Calculated properties

TiO₂-B by PBEsol -> calculated band gap 2.84 eV [experiment: band gap 3.0 eV (TiO2 (B), n-type)]
8H-SiC, P at the C position (PC) (site 2 of 4), P doping level: 3.12% by r2SCAN (remark: doubtful) -> net spin moment of the cell 0.247 μB, largest spin moment on one atom 0.006 μB
CsSc₃Au₂Te₆ (110) surface (space group C2/m, No. 12), slab thickness = 12.0 Å by optB88-vdW -> electron affinity 4.31 eV
SiGe (space group P3m1), neutral Ge vacancy, 36-atom cell by LDA -> mean outward shift of the defect site's first shell of neighbours -0.307 Å, largest shift of a host atom 0.312 Å
Ga₂PAs (11-20) surface (space group P3m1, No. 156), slab thickness = 5.9 Å by LDA -> surface energy 0.83 J/m²
chalcopyrite CdGeAs₂ by r2SCAN (remark: doubtful: it includes the strain energy of another functional's geometry) -> energy of formation -0.15 eV per atom [experiment: formation enthalpy -64.8 kJ/mol, or -0.168 eV/atom]
BaSrF₄ (space group R-3m, No. 166), K at the Ba position (KBa), 1/4 substitution by optB88-vdW (remark: doubtful) -> net spin moment of the cell 1 μB
YScTaNbO₈ (space group P2, No. 3) by PBE (remark: doubtful) -> mean electron mass 2.62 electron masses
HfZrCN (11-20) surface (space group R3m, No. 160), slab thickness = 9.7 Å by r2SCAN -> density of states within about 0.2 eV of the Fermi level 0.344 states/eV per atom
Ba10InAl10Bi (space group Pmm2) by r²SCAN+rVV10 -> density of states within about 0.4 eV of the Fermi level 0.452 states/eV per atom
SiO₂, (001) slab, thickness ≈ 7 Å, Se substituted for the outermost O by PBE+D3 -> electron affinity 4.03 eV
GaAlN₂ (space group Pmc2₁, No. 26), neutral Al vacancy (VAl), 32 atoms per supercell by PBE+D3(BJ) -> calculated widest gap near the Fermi level 2.313 eV, calculated gap between filled and empty levels 0.516 eV
Ga3Al3As2N4 (space group Cm) by PET-OMAD-S (machine-learned potential) -> shear modulus (Hill average) 77.40 GPa, Young's modulus (Hill average) 194.7 GPa, highest zone-centre vibration of the computed cell 637.2 cm⁻¹, energy of mixing from GaAlN2 and GaAlAs2 in the P3m1 structure 160.6 meV/atom, Poisson's ratio (Hill average) 0.258, longitudinal speed of sound in a polycrystal 6.931 km/s
LaSeBr (space group Pnma), (010) surface, 9.0 Å film by PET-MAD-S 1.6 (machine-learned potential) -> surface energy 0.31 J/m²
NbMoGe₄ (space group Pmc2₁, No. 26) by PET-MAD-S 1.6 (machine-learned potential) -> shear modulus (Hill average) 105.7 GPa, Young's modulus (Hill average) 256.7 GPa, Poisson's ratio (Hill average) 0.214
Ge₇Si₃ (space group Imm2, No. 44) by PW91 (remark: doubtful: it includes the strain energy of another functional's geometry) -> energy of formation 0.02 eV per atom